Simulation summary

Calculations on the reaction [C2H3O2]* + Mo(C6H6)2 → [C2H3O2]Mo(C6H6)* + C6H6 at a full inhibitor layer of acetic acid (bound by AcOH + OH* → C2H3O2* + H2O; 5.4 per nm²), less one molecule per cell, on amorphous Al<sub>2</sub>O<sub>3</sub> with 7.2 OH/nm² (surface cell area 1.11 nm², p = 10 Pa) with transition-state theory on r2SCAN+rVV10 (remark: not checked against measurements; a lower path may exist; a structure isn't fully relaxed; from a constrained structure, not a true saddle; one patch of a glass that a learned potential made; the constraint may raise the top; the reference layer relaxed to a lower form; the slab has a lower form; the true top may be higher; with estimated vibrations) yield a log10 of the net rate per site in s⁻¹, ignoring competing reactions (150 °C) of -22.2, a log10 of the net rate per site in s⁻¹, ignoring competing reactions (250 °C) of -18.1 and a log10 of the net rate per site in s⁻¹, ignoring competing reactions (350 °C) of -15.3.
Calculations on the gas-phase dissociative electron attachment e⁻ + SiF4(PMe3) → SiF3(PMe3)⁻ (as loosely held pieces) + F with PBE0-D3(BJ)//ωB97X-D3(BJ) (remark: not checked against measurements) yield a thermochemical threshold energy at 0 K of 4.40 eV.
With HSE06, we obtain for carbon replacing tantalum in ferroelectric LiTaO<sub>3</sub> (R3c) (remark: the host's gap is unsure; not checked against measurements) a transition level above valence band (+3/-1) of 1.81 eV and a transition level below conduction band (+3/-1) of 3.68 eV.
Calculations on O vacancy in amorphous Ga–Zn–O with a cation ratio Ga:Zn of 1:1 (162-atom cell, configuration 3) with HSE06 (relaxed in HSE06) (remark: a learned potential made the glass; not checked against measurements; the RPA puts such levels lower in energy) yield a transition level below conduction band (+2/0, between each charge's most stable site) of 0.19 eV.
Calculations on a single F-for-O substitution in an amorphous oxide with cation composition In:Ga:Zn = 1:4:1 (on a threefold-coordinated O site with Ga neighbors at 1.81, 1.93 and 1.94 Å in the pristine host) with HSE06 (remark: a learned potential made the glass; not checked against measurements; one site in one model) yield a reaction energy of filling the O vacancy (negative if favourable) (from ½F2, charge 0 when empty and +1 when filled, Fermi level at the conduction band minimum) of -4.29 eV and a reaction energy of filling the O vacancy (negative if favourable) (from ½F2, charge +2 when empty and +1 when filled, Fermi level at the conduction band minimum) of -5.25 eV.
Calculations on an O atom (bonded to H and C, and to Ir of the surface; donating an H bond to O) of intact adsorbed acetylacetone (enol) on adsorbate-free Ir(111) (surface coverage 0.98 nm⁻²) with r2SCAN on r2SCAN+rVV10 geometries yield a Bader charge of O (ground state) of -1.17 e, a Bader charge of O (with the core hole, counting its charge) of -0.77 e and an adsorbate's gain of Bader electrons with the core hole (which overstates the charge transfer) of 0.65.
Calculations on a Si atom (bonded to 1 O at 1.64 Å and 3 Si at 2.30 to 2.37 Å; bonded to the added O; 0.8 Å into the Si from the interface) at a Si dangling bond (backed by three Si, a centre of the Pb family) with added OH (charge 0; 0.3 Å into the Si from the interface) in a stack of SiO<sub>2</sub>/Si(001) (model 3) with PBEsol ΔSCF on HSE06 geometries (remark: atoms' shifts narrowly missed their lab check; one small model of the interface; includes a wider rearrangement of the stack; atoms move off their sites; the frozen core made Si's shifts 12% too large in test molecules) yield a core-level Si 2p binding-energy shift (relative to the same atom without the defect) of 0.50 eV, an initial-state part of the Si 2p shift (relative to the same atom without the defect) of 0.40 eV and a final-state (screening) part of the Si 2p shift (relative to the same atom without the defect) of 0.10 eV.
With LAK on r2SCAN geometries, we obtain for an H on metal at an O vacancy holding one H (charge -1; with two electrons trapped on metals) in amorphous In-Ga-Zn-O (In:Ga:Zn = 3:2:1) (remark: such values missed their lab check, which had only other elements; a learned potential made the glass; most sites may ionize in a larger cell; some sites include a lasting rearrangement of the glass; most sites are probably less stable than at charge +1) a size of the quadrupole coupling C_Q of ²H (mean over 6 sites) of 0.061 MHz, a size of the quadrupole coupling C_Q of ²H (lowest of 6 sites) of 0.024 MHz, a size of the quadrupole coupling C_Q of ²H (highest of 6 sites) of 0.089 MHz and a scatter (1σ) of the size of the quadrupole coupling C_Q of ²H (over 6 sites) of 0.021 MHz.
Calculations on Mg adatom on a free-standing 1H-NbS<sub>2</sub> monolayer containing a single top-layer S vacancy (relaxed adsorption configuration, approached from below) with rev-vdW-DF2 yield a Bader charge of Mg of 1.54 e, a Hirshfeld moment of Mg of 0.00 μB, a net spin moment of 0 μB and a shortest Mg-S distance of 2.37 Å.
Calculations on the reaction Mo(CO)6 → Mo(CO)5* + CO at a full inhibitor layer of butanoic acid (bound by nPrCOOH + NH2* → C4H7O2* + NH3; 4.3 per nm²), less one molecule per cell, on amorphous Si3N4 with 4.3 NH2 and 4.3 NH per nm² (1.16 nm² cell, gas at 10 Pa) with transition-state theory on ωB97M-V//r2SCAN+rVV10 (remark: not checked against measurements; an unconfirmed saddle; its edge-sharing tetrahedra may be unusually reactive; one patch of a glass that a learned potential made; the slab has a lower form; with estimated vibrations) yield a log10 of the rate constant of the reaction from the adsorbed state in s⁻¹ (250 °C) of -3.6.
With r2SCAN on HSE06 geometries, we obtain for tin replacing hafnium in m-HfO<sub>2</sub> (charge +1, spin 1/2, about C1 symmetry, nucleus: O with 3 Hf at 2.04 to 2.20 Å, 2.65 Å from the atom with the most spin) (remark: in a test radical the isotropic part was over 25% off the all-electron value) an isotropic ¹⁷O hyperfine coupling a of -17.8 MHz and an axial ¹⁷O hyperfine coupling b (A∥ = a + 2b) of -17.3 MHz.
Calculations on the gas-phase reaction Ga(NHtBu)3 → Ga(NHtBu)2 + NHtBu with a collision-limit estimate on ωB97M(2)//PBE0-D3(BJ) (remark: not checked against measurements) yield a log10 of an upper bound on the high-pressure rate constant in s⁻¹ (200 °C) of -17.8, a log10 of an upper bound on the high-pressure rate constant in s⁻¹ (300 °C) of -11.0 and a log10 of an upper bound on the high-pressure rate constant in s⁻¹ (400 °C) of -6.3.
With r2SCAN, we obtain for a free-standing 0.61 nm thick (100) film of Al3Sc (Pm-3m) (3 atomic layers, both faces Al-terminated, with 6 H atoms/nm² adsorbed in an ordered layer on the top face) (remark: not checked against measurements) an adsorption energy per H atom (against ½ H2, negative if bound, without zero-point energy) of -0.16 eV.
Calculations on wurtzite-phase AlN ((0001) film, equibiaxial strain -2% (tensile positive)) with LDA (remark: not checked against measurements) yield a static permittivity perpendicular to c (at fixed strain) of 7.77 and a static permittivity along c (at fixed strain) of 9.16.
With B2GP-PLYP-D3(BJ)//ωB97X-D3(BJ), we obtain for the gas-phase dissociation ZnH(OSiMe3) → Zn(OSiMe3) + H (remark: not checked against measurements) a bond dissociation energy at 0 K of 3.40 eV.
Calculations on a single gas-phase pair of neutral O and F atoms (lowest-energy electronic solution found, head-on encounter, energy as E<sub>CM</sub>) with scalar-relativistic r2SCAN (remark: not checked against measurements; the basis may hold a barely bound electron too tightly) yield a distance of closest approach (at 30 eV) of 0.765 Å.